DFT results

[DFT-r2SCAN] SiGeC2O8 in P1 (remark: doubtful: it includes the strain energy of another functional's geometry): energy relative to the composition-weighted average of SiCO4 and GeCO4 in their P1 forms = 10.31 meV atom⁻¹